Computed values

[SevenNet-0 (machine-learned potential)] CaSnGeO5 (C2/c, No. 15): max. Γ phonon freq. (computed cell) = 773.0 cm^-1